{"compound": "amorphous Ge33S40Se27", "method": "r2SCAN with HSE06's shift", "remark": "a learned potential made the glass; this method failed a lab check: Tauc gap, between like materials", "computed Tauc gap [eV]": 1.92}
{"compound": "amorphous Ge28Se49Te23", "method": "r2SCAN with HSE06's shift", "remark": "a learned potential made the glass; this method failed a lab check: Tauc gap, between like materials", "computed Tauc gap [eV]": 1.22}
{"compound": "melt-quenched amorphous GeTeS (atomic ratio Ge:Te:S = 18:71:11)", "method": "r2SCAN with HSE06's shift", "remark": "a learned potential made the glass; this method failed a lab check: Tauc gap, between like materials", "computed Tauc gap [eV]": 0.670}
{"compound": "amorphous Ge49Se22S18Te11", "method": "r2SCAN with HSE06's shift", "remark": "a learned potential made the glass; this method failed a lab check: Tauc gap, between like materials", "computed Tauc gap [eV]": 0.856}
{"compound": "amorphous Si56Ge24Al20 oxide", "method": "r2SCAN with HSE06's shift", "remark": "a learned potential made the glass", "computed Tauc gap [eV]": 5.51, "refractive index at a wavelength of 633 nm": 1.532}
{"compound": "melt-quenched amorphous Hf–Al–Mg–O (27.1 at.% Hf, 5.3 at.% Al, 2.8 at.% Mg and 64.9 at.% O)", "method": "r2SCAN with HSE06's shift", "remark": "a learned potential made the glass", "computed Tauc gap [eV]": 5.57, "refractive index at a wavelength of 633 nm": 2.030}
{"compound": "amorphous Ba50Hf34Zr16 oxide", "method": "r2SCAN with HSE06's shift", "remark": "a learned potential made the glass", "computed Tauc gap [eV]": 5.19, "refractive index at a wavelength of 633 nm": 1.940}
{"compound": "melt-quenched amorphous Sn–In–O (21.4 at.% Sn, 14.3 at.% In and 64.3 at.% O)", "method": "r2SCAN with HSE06's shift", "remark": "a learned potential made the glass", "computed Tauc gap [eV]": 2.11, "refractive index at a wavelength of 633 nm": 2.098}
{"compound": "melt-quenched amorphous Al–Hf–Ti–O (20.2 at.% Al, 9.5 at.% Hf, 7 at.% Ti and 63.3 at.% O)", "method": "r2SCAN with HSE06's shift", "remark": "a learned potential made the glass", "computed Tauc gap [eV]": 4.33, "refractive index at a wavelength of 633 nm": 1.960}
{"compound": "amorphous Si64Zr25Al11 oxynitride with 47% N", "method": "r2SCAN with HSE06's shift", "remark": "a learned potential made the glass", "computed Tauc gap [eV]": 3.81, "refractive index at a wavelength of 633 nm": 1.996}
{"compound": "melt-quenched amorphous Hf–Al–O–N (33.4 at.% Hf, 1.8 at.% Al, 55.8 at.% O and 9.1 at.% N)", "method": "r2SCAN with HSE06's shift", "remark": "a learned potential made the glass", "computed Tauc gap [eV]": 4.33, "refractive index at a wavelength of 633 nm": 2.206}
{"compound": "melt-quenched amorphous Ta–Ti–O (26.3 at.% Ta, 2.6 at.% Ti and 71.1 at.% O)", "method": "r2SCAN with HSE06's shift", "remark": "a learned potential made the glass", "computed Tauc gap [eV]": 4.51, "refractive index at a wavelength of 633 nm": 2.144}
{"compound": "melt-quenched amorphous La–Ti–O (18.2 at.% La, 18.2 at.% Ti and 63.6 at.% O)", "method": "r2SCAN with HSE06's shift", "remark": "a learned potential made the glass", "computed Tauc gap [eV]": 4.60, "refractive index at a wavelength of 633 nm": 2.149}
{"compound": "melt-quenched amorphous Ti–Nb–Al–Ta–O (10.9 at.% Ti, 10.2 at.% Nb, 9.9 at.% Al, 2 at.% Ta and 67.1 at.% O)", "method": "r2SCAN with HSE06's shift", "remark": "a learned potential made the glass", "computed Tauc gap [eV]": 4.14, "refractive index at a wavelength of 633 nm": 2.142}
{"compound": "melt-quenched amorphous Nb–Al–O (26.5 at.% Nb, 2.9 at.% Al and 70.6 at.% O)", "method": "r2SCAN with HSE06's shift", "remark": "a learned potential made the glass", "computed Tauc gap [eV]": 4.17}
{"compound": "amorphous Zr82Sr18 oxide", "method": "r2SCAN with HSE06's shift", "remark": "a learned potential made the glass", "computed Tauc gap [eV]": 5.16, "refractive index at a wavelength of 633 nm": 2.105}
{"compound": "melt-quenched amorphous Hf–Zr–Ta–O (11.7 at.% Hf, 10.1 at.% Zr, 9.8 at.% Ta and 68.3 at.% O)", "method": "r2SCAN with HSE06's shift", "remark": "a learned potential made the glass", "computed Tauc gap [eV]": 5.00, "refractive index at a wavelength of 633 nm": 2.106}
{"compound": "melt-quenched amorphous Al–Ta–O (30.6 at.% Al, 6.7 at.% Ta and 62.7 at.% O)", "method": "r2SCAN with HSE06's shift", "remark": "a learned potential made the glass", "computed Tauc gap [eV]": 5.28, "refractive index at a wavelength of 633 nm": 1.784}
{"compound": "melt-quenched amorphous Pb–Hf–Al–O (19 at.% Pb, 12.4 at.% Hf, 9.9 at.% Al and 58.7 at.% O)", "method": "r2SCAN with HSE06's shift", "remark": "a learned potential made the glass", "computed Tauc gap [eV]": 3.37, "refractive index at a wavelength of 633 nm": 2.169}
{"compound": "melt-quenched amorphous In–Sn–Si–O (15.4 at.% In, 13.6 at.% Sn, 6.8 at.% Si and 64.1 at.% O)", "method": "r2SCAN with HSE06's shift", "remark": "a learned potential made the glass", "computed Tauc gap [eV]": 2.63, "refractive index at a wavelength of 633 nm": 1.973}
{"compound": "melt-quenched amorphous Si–Ba–O–N (29 at.% Si, 9.7 at.% Ba, 48.4 at.% O and 12.9 at.% N)", "method": "r2SCAN with HSE06's shift", "remark": "a learned potential made the glass", "computed Tauc gap [eV]": 5.27, "refractive index at a wavelength of 633 nm": 1.675}
{"compound": "melt-quenched amorphous GeAsSe (atomic ratio Ge:As:Se = 19:23:58)", "method": "r2SCAN with HSE06's shift", "remark": "a learned potential made the glass; this method failed a lab check: Tauc gap, between like materials", "computed Tauc gap [eV]": 1.59}
{"compound": "amorphous Si71B24Y5 oxynitride with 63% N", "method": "r2SCAN with HSE06's shift", "remark": "a learned potential made the glass", "computed Tauc gap [eV]": 4.70, "refractive index at a wavelength of 633 nm": 1.800}
{"compound": "melt-quenched amorphous Hf–Ta–Al–O (21.5 at.% Hf, 6.6 at.% Ta, 5 at.% Al and 66.9 at.% O)", "method": "r2SCAN with HSE06's shift", "remark": "a learned potential made the glass", "computed Tauc gap [eV]": 5.03, "refractive index at a wavelength of 633 nm": 2.053}
{"compound": "amorphous Hf81Zr19 oxide", "method": "r2SCAN with HSE06's shift", "remark": "a learned potential made the glass", "computed Tauc gap [eV]": 5.31, "refractive index at a wavelength of 633 nm": 2.110}
{"compound": "melt-quenched amorphous AsS (atomic ratio As:S = 39:61)", "method": "r2SCAN with HSE06's shift", "remark": "a learned potential made the glass; this method failed a lab check: Tauc gap, between like materials", "computed Tauc gap [eV]": 2.21}
{"compound": "melt-quenched amorphous Sc–Hf–La–O (18.3 at.% Sc, 13.4 at.% Hf, 5.6 at.% La and 62.7 at.% O)", "method": "r2SCAN with HSE06's shift", "remark": "a learned potential made the glass", "computed Tauc gap [eV]": 5.36, "refractive index at a wavelength of 633 nm": 2.081}
{"compound": "melt-quenched amorphous Al–Sc–O (26.8 at.% Al, 13.2 at.% Sc and 60 at.% O)", "method": "r2SCAN with HSE06's shift", "remark": "a learned potential made the glass", "computed Tauc gap [eV]": 5.86, "refractive index at a wavelength of 633 nm": 1.820}
{"compound": "melt-quenched amorphous GeSbTe (atomic ratio Ge:Sb:Te = 31:15:54)", "method": "r2SCAN with HSE06's shift", "remark": "a learned potential made the glass; this method failed a lab check: Tauc gap, between like materials", "computed Tauc gap [eV]": 0.497}
{"compound": "amorphous Si56Mg32Y12 oxide", "method": "r2SCAN with HSE06's shift", "remark": "a learned potential made the glass", "computed Tauc gap [eV]": 6.43, "refractive index at a wavelength of 633 nm": 1.609}
{"compound": "melt-quenched amorphous Hf–La–O (27.3 at.% Hf, 7.3 at.% La and 65.5 at.% O)", "method": "r2SCAN with HSE06's shift", "remark": "a learned potential made the glass", "computed Tauc gap [eV]": 5.50, "refractive index at a wavelength of 633 nm": 2.083}
{"compound": "melt-quenched amorphous Si–Sr–O–N (30.2 at.% Si, 14.2 at.% Sr, 17.8 at.% O and 37.8 at.% N)", "method": "r2SCAN with HSE06's shift", "remark": "a learned potential made the glass", "computed Tauc gap [eV]": 4.34, "refractive index at a wavelength of 633 nm": 1.905}